PET-OMat-S (machine-learned potential) gives Co₅Zr (space group F-43m, #216) a volume of 12.7 Å³ per atom. r2SCAN+rVV10 gives MgSnHfN (space group Cmcm, #63) a density of 6.720 g/cm³, a mean distance to the nearest neighbour of 2.316 Å, a lattice constant a of 3.277 Å, a lattice constant b of 21.53 Å, a lattice constant c of 4.701 Å and a mean distance from the Mg site to its 2 nearest neighbours of 2.793 Å. DFT-PBEsol gives OsCoBa₂O₆ (space group I4/mmm, #139) (on the lattice of Sr2CoOsO6) a mean distance to the nearest neighbour of 2.081 Å and a mean distance from the Ba site to its 12 nearest neighbours of 2.756 Å. PET-OMAD-S+D3(BJ) (machine-learned potential) gives SbAs₅S₃Se₆ (space group Cm, #8) (-1.5% uniaxial strain along [100]) an energy relative to the unstrained cell of 0.956 meV/atom and a uniaxial stress, positive in tension of -0.962 GPa.